## ZrB<sub>2</sub> in P6/mmm, #191, ruthenium diffusing interstitially
r²SCAN results
μ(Ru) in the lowest-energy state: 0.0 μB
relaxation volume Ω<sub>rel</sub> of the lowest-energy state: 28.3 Å^3
d<sub>min</sub>(Ru-B) in the lowest-energy configuration: 2.03 Å
d<sub>min</sub>(Ru-Zr) in the lowest-energy configuration: 2.63 Å

## Cu in Fm-3m, #225, ruthenium impurity atom on the (100) facet, unreconstructed, with the step along [011], on the vicinal (9 -1 1) surface with terraces 11.4 Å wide, one Ru per 7.6 Å of step, with Ru in place of a top-layer Cu atom at the step's foot
r²SCAN+rVV10 on rescaled PBEsol geometries results
remark: relaxed with another moment than this method's
local magnetic moment on Ru: 0.9 μB

## Ti5Si3 in P63/mcm, Ru migration by the interstitial mechanism
r²SCAN results
μ(Ru) in the lowest-energy state: 0.0 μB
relaxation volume Ω<sub>rel</sub> of the lowest-energy state: 15.6 Å^3
d<sub>min</sub>(Ru-Ti) in the lowest-energy configuration: 2.23 Å

## IrO<sub>2</sub> in P4<sub>2</sub>/mnm, #136, ruthenium substituting for oxygen (Ru<sub>O</sub>)
PBEsol on r²SCAN geometries results
local magnetic moment on Ru: 0.0 μB

## Ta2AlC in P63/mmc, Ru migration by the interstitial mechanism
r²SCAN results
local magnetic moment on Ru in the transition state: 0.0 μB
relaxation volume at the saddle point: 13.4 Å^3
shortest Ru-Al interatomic distance at the saddle point: 2.29 Å
shortest Ru-Ta interatomic distance at the saddle point: 2.53 Å

## Ti2AlC in P63/mmc, interstitial Ru
r²SCAN results
local magnetic moment on Ru: 0.0 μB
V<sub>rel</sub>: 8.8 Å^3
shortest ruthenium-aluminum distance: 2.33 Å
shortest ruthenium-titanium distance: 2.60 Å